Calculated properties

[PBEsol ΔSCF on r²SCAN+rVV10 geometries] dimerized Si(100) (2×1) with a monolayer of F, one on each dimer atom, O atom (in CH2O2; bonded to H and C) of reacted HCOOH (inserted into a surface Si-Si bond), at a coverage of 0.85/nm² (remark: other products may be lower): BE(O 1s) relative to E_vac of the surface prior to adsorption (single-line experimental calibration) = 539.31 eV
[r²SCAN ΔSCF on r²SCAN+rVV10 geometries] clean (110) surface of molybdenum, O atom (bonded to C and Si, and to Mo of the surface; one of 2 alike) of intact adsorbed (3-aminopropyl)triethoxysilane, at a coverage of 0.65/nm² (remark: its lab check passed, but had no case like this): O 1s binding energy (referenced to the Fermi level, calibrated to one measured line) = 533.07 eV
[PBEsol ΔSCF on r²SCAN+rVV10 geometries] (101) surface of α-cristobalite SiO2 with a single-silanol density of 4.9 nm⁻², surface O atom (bonded to Si, and to Hf of the adsorbate; 0.3 Å below the adsorbate-free surface's top heavy atom) beside the adsorbed product of the step O-Hf(NEtMe)3* + AcOH → O-Hf(NEtMe)2(OAc)* + HNEtMe (earlier: Hf(NEtMe)4 binds at O-H and loses NEtMe as HNEtMe), at a coverage of 0.61/nm² (remark: its lab check passed, but had no case like this; the product may have lower forms): BE(O 1s) relative to E_vac of the surface prior to adsorption (single-line experimental calibration) = 536.33 eV, binding energy offset of the oxygen 1s photoemission peak from the substrate's own peak = -1.61 eV
[r²SCAN ΔSCF on r²SCAN+rVV10 geometries] hydroxyl-covered monoclinic HfO2(-111) with OH densities of 2.3 nm⁻² (terminal) and 2.3 nm⁻² (bridging), surface O atom (bonded to H, and to C of the adsorbate; 2.2 Å above the adsorbate-free surface's top heavy atom) beside reacted COS (turned into CHO2S (with OH from the slab, on Hf)), at a coverage of 0.76/nm² (remark: its lab check passed, but had no case like this; other products may be lower): BE(O 1s) relative to E_vac of the surface prior to adsorption (single-line experimental calibration) = 539.34 eV, binding energy offset of the oxygen 1s photoemission peak from the substrate's own peak = 4.13 eV, initial-state contribution to the O 1s core-level shift relative to the substrate peak = 2.49 eV, final-state component of the O 1s CLS (referenced to the substrate line) = 1.64 eV
[r²SCAN ΔSCF on r²SCAN+rVV10 geometries] hydroxylated (0001) surface of wurtzite ZnO with 5.6 bridging OH groups per nm², surface O atom (bonded to Zn, and to C of the adsorbate; accepting an H bond from O; 0.6 Å above the adsorbate-free surface's top heavy atom) beside intact adsorbed CO, at a coverage of 0.92/nm² (remark: the slab has an unscreened polarization field; the slab's own field lowers the top's lines by roughly 0.2 eV against the substrate's; a bond of the surface opens): BE(O 1s) relative to E_vac of the surface prior to adsorption (single-line experimental calibration) = 534.42 eV, binding energy offset of the oxygen 1s photoemission peak from the substrate's own peak = 1.14 eV, initial-state contribution to the O 1s core-level shift relative to the substrate peak = 0.50 eV
[PBEsol ΔSCF on r²SCAN+rVV10 geometries] hydroxylated m-ZrO2(-111) at a bridging OH coverage of 4.5 nm⁻², surface O atom (bonded to H and Zr, and to C of the adsorbate; 0.4 Å above the adsorbate-free surface's top heavy atom) beside intact adsorbed benzaldehyde, at a coverage of 0.75/nm² (remark: its lab check passed, but had no case like this; a bond of the surface opens): BE(O 1s) relative to E_vac of the surface prior to adsorption (single-line experimental calibration) = 537.71 eV, binding energy offset of the oxygen 1s photoemission peak from the substrate's own peak = 2.88 eV
[HSE06 ΔSCF on r²SCAN+rVV10 geometries] (0001) face of hexagonal-phase La2O3 after hydroxylation, with OH at an areal density of 10.0 nm⁻², surface O atom (bonded to H and 2 La; accepting an H bond from O; 0.1 Å below the adsorbate-free surface's top heavy atom) beside reacted SiH2I2 (split into H2ISi (on O) and I (on La)), at a coverage of 0.83/nm² (remark: its lab check passed, but had no case like this; one of several forms of this termination; the surface is metastable, as it has a lower form; other products may be lower; a little less sure, as it converged slowly): BE(O 1s) relative to E_vac of the surface prior to adsorption (single-line experimental calibration) = 534.38 eV
[HSE06 ΔSCF on r²SCAN+rVV10 geometries] hydroxyl-covered β-Ga2O3(010) slab with 5.8 terminal and 5.8 bridging OH per nm² of surface, surface O atom (bonded to 2 H and Ga; donating an H bond to Br; 0.2 Å below the adsorbate-free surface's top heavy atom) beside reacted HBr (split into Br (on Ga) and H (on O)), at a coverage of 0.73/nm² (remark: its lab check passed, but had no case like this; other products may be lower): BE(O 1s) relative to E_vac of the surface prior to adsorption (single-line experimental calibration) = 539.40 eV, binding energy offset of the oxygen 1s photoemission peak from the substrate's own peak = 3.64 eV
[r²SCAN ΔSCF] amorphous HfO2 sandwiched between Ti3AlC(001) electrodes, added O atom (bonded to 1 Al at 1.85 Å, 1 Hf at 2.02 Å and 2 Ti at 2.22 to 2.36 Å; 1.2 Å outside the electrode's outer plane) at interstitial O (1.2 Å outside the electrode's outer plane) in a stack (remark: atoms' shifts narrowly missed their lab check; one small model of the interface; includes a wider rearrangement of the stack; the stack's own moments are left out; the oxide's binding energies are probably too high): O 1s BE (vs. EF, calibrated to one measured line) = 530.98 eV
[PBEsol ΔSCF on r²SCAN+rVV10 geometries] Al2O3 (amorphous, 7.2 surface OH per nm²), surface O atom (bonded to H and 2 Al; donating an H bond to O; 2.5 Å below the adsorbate-free surface's top heavy atom) beside intact adsorbed octafluorocyclobutane, at a coverage of 0.90/nm² (remark: its lab check passed, but had no case like this; one small patch, and a learned potential made the glass; the surface is metastable, as it has a lower form; a bond of the surface opens): BE(O 1s) relative to E_vac of the surface prior to adsorption (single-line experimental calibration) = 537.73 eV, binding energy offset of the oxygen 1s photoemission peak from the substrate's own peak = 1.69 eV
[r²SCAN ΔSCF on r²SCAN+rVV10 geometries] clean InAs(110) slab, O atom (in OH; bonded to H, and to In of the surface) of the adsorbed product of the step H2O → OH* + H* (H2O dissociates at a bond to H), at a coverage of 0.64/nm² (remark: its lab check passed, but had no case like this; the product may have lower forms): BE(O 1s) relative to E_vac of the surface prior to adsorption (single-line experimental calibration) = 534.47 eV
[PBEsol ΔSCF on r²SCAN+rVV10 geometries] clean (110) surface of tungsten, O atom (bonded to C, and to 2 W of the surface; one of 2 alike) of intact adsorbed W(CO)6, at a coverage of 0.88/nm² (remark: its lab check passed, but had no case like this; partly dissociated, with a bond stretched by over 18%; at best metastable, as a reacted form is lower): O 1s binding energy (referenced to the Fermi level, calibrated to one measured line) = 531.47 eV
[r²SCAN ΔSCF on r²SCAN+rVV10 geometries] clean InP(110) slab, O atom (bonded to H and O, and to In of the surface) of intact adsorbed H2O2, at a coverage of 0.68/nm² (remark: its lab check passed, but had no case like this; at best metastable, as a reacted form is lower; less sure, as electrons probably drifted into a level that the hole pulls down): BE(O 1s) relative to E_vac of the surface prior to adsorption (single-line experimental calibration) = 538.67 eV
[r²SCAN ΔSCF on r²SCAN+rVV10 geometries] hydroxylated anatase TiO2(001), with 4.7 terminal OH per nm², surface O atom (bonded to Ti, and to Si of the adsorbate; accepting an H bond from O; 0.1 Å above the adsorbate-free surface's top heavy atom) beside the adsorbed product of the step O-H* + SiH3(NiPr2) → O-SiH3* + HNiPr2, coverage 0.78 per nm² (remark: its lab check passed, but had no case like this; the real surface's full reconstruction is left out; the product may have lower forms): BE(O 1s) relative to E_vac of the surface prior to adsorption (single-line experimental calibration) = 536.63 eV, binding energy offset of the oxygen 1s photoemission peak from the substrate's own peak = 0.98 eV, initial-state contribution to the O 1s core-level shift relative to the substrate peak = -0.01 eV, final-state component of the O 1s CLS (referenced to the substrate line) = 0.99 eV
[PBEsol ΔSCF on r²SCAN+rVV10 geometries] hydroxylated bixbyite In2O3(111) surface with 3.4 bridging OH groups per nm², surface O atom (bonded to 3 In, and to Sn of the adsorbate; 0.6 Å below the adsorbate-free surface's top heavy atom) beside the adsorbed product of the step O-Sn(NMe2)3* + H2O → O-Sn(NMe2)2(OH)* + HNMe2 (earlier: Sn(NMe2)4 binds at O-H and loses NMe2 as HNMe2), at a coverage of 0.56/nm² (remark: its lab check passed, but had no case like this; the product may have lower forms): BE(O 1s) relative to E_vac of the surface prior to adsorption (single-line experimental calibration) = 534.15 eV, binding energy offset of the oxygen 1s photoemission peak from the substrate's own peak = 0.09 eV
[RPBE ΔSCF on r²SCAN+rVV10 geometries] clean (111) surface of iridium, O atom (bonded to C and Ti) of intact adsorbed Ti(OiPr)4, at a coverage of 0.63/nm² (remark: its lab check passed, but had no case like this; a charge-transfer final state, so the main line may lie higher): O 1s binding energy (referenced to the Fermi level, calibrated to one measured line) = 531.29 eV
[PBEsol ΔSCF on r²SCAN+rVV10 geometries] OH- and H-passivated Ge(100)-2×1 (one of each per dimer, OH lining one side of the row and H the other), surface O atom (bonded to H, and to Hf of the adsorbate; donating an H bond to Cl; level with the adsorbate-free surface's top heavy atom) beside reacted HfCl4 (split into Cl3HHfO (with OH from the slab, on O) and Cl (on Ge)), at a coverage of 0.78/nm² (remark: its lab check passed, but had no case like this; other products may be lower): BE(O 1s) relative to E_vac of the surface prior to adsorption (single-line experimental calibration) = 536.01 eV
[PBEsol ΔSCF on r²SCAN+rVV10 geometries] hydroxylated rutile SnO2(110), with 4.7 terminal OH and 4.7 bridging OH per nm², O atom (in C2H5O; bonded to C, and to Sn of the surface; accepting 2 H bonds from O) of the adsorbed product of the step OH* + EtOH → OEt* + H2O, coverage 0.78 per nm² (remark: its lab check passed, but had no case like this; the product may have lower forms): BE(O 1s) relative to E_vac of the surface prior to adsorption (single-line experimental calibration) = 536.24 eV, binding energy offset of the oxygen 1s photoemission peak from the substrate's own peak = 0.29 eV
[RPBE ΔSCF on r²SCAN+rVV10 geometries] clean (111) surface of copper, O atom (bonded to C; one of 3 alike) of intact adsorbed Co(CO)3(NO), at a coverage of 1.14/nm² (remark: its lab check passed, but had no case like this): O 1s binding energy (referenced to the Fermi level, calibrated to one measured line) = 532.31 eV
[HSE06 ΔSCF on r²SCAN+rVV10 geometries] amorphous Ta2O5 with 4.7 OH per nm², O atom (in C3H8AlO2; bonded to C and Al; accepting an H bond from O) of the adsorbed product of the step O-AlMe(OiPr)* + H2O → O-Al(OH)(OiPr)* + CH4 (earlier: AlMe2(OiPr) monomer binds at O-H and loses Me as CH4), coverage 0.79 per nm² (remark: its lab check passed, but had no case like this; one small patch, and a learned potential made the glass; the surface is metastable, as it has a lower form; the product may have lower forms): BE(O 1s) relative to E_vac of the surface prior to adsorption (single-line experimental calibration) = 535.70 eV, binding energy offset of the oxygen 1s photoemission peak from the substrate's own peak = 0.39 eV
[PBEsol ΔSCF on r²SCAN+rVV10 geometries] bare GaN(10-10), O atom (bonded to C) of intact adsorbed CoCp(CO)2, coverage 1.01 per nm² (remark: its lab check passed, but had no case like this): BE(O 1s) relative to E_vac of the surface prior to adsorption (single-line experimental calibration) = 538.29 eV
[PBEsol ΔSCF on r²SCAN+rVV10 geometries] amorphous Si3N4 slab terminated by NH2 (4.3 nm⁻²) and NH (4.3 nm⁻²), O atom (in a molecule with no bond to the surface; bonded to H and C; accepting an H bond from N, donating an H bond to N) of intact adsorbed MeOH, at a coverage of 0.86/nm² (remark: its lab check passed, but had no case like this; one small patch, and a learned potential made the glass; the surface is metastable, as it has a lower form): BE(O 1s) relative to E_vac of the surface prior to adsorption (single-line experimental calibration) = 536.49 eV
[r²SCAN ΔSCF on r²SCAN+rVV10 geometries] InGaZnO4 (amorphous, 6.9 surface OH per nm²), surface O atom (bonded to Ga and In, and to Ti of the adsorbate; 0.4 Å below the adsorbate-free surface's top heavy atom) beside the adsorbed product of the step O-Ti(NMe2)3* + H2O → O-Ti(NMe2)2(OH)* + HNMe2 (earlier: Ti(NMe2)4 binds at O-H and loses NMe2 as HNMe2), at a coverage of 0.86/nm² (remark: its lab check passed, but had no case like this; one small patch, and a learned potential made the glass; the surface is metastable, as it has a lower form; the product may have lower forms): BE(O 1s) relative to E_vac of the surface prior to adsorption (single-line experimental calibration) = 534.60 eV, binding energy offset of the oxygen 1s photoemission peak from the substrate's own peak = 0.06 eV, initial-state contribution to the O 1s core-level shift relative to the substrate peak = -0.11 eV, final-state component of the O 1s CLS (referenced to the substrate line) = 0.17 eV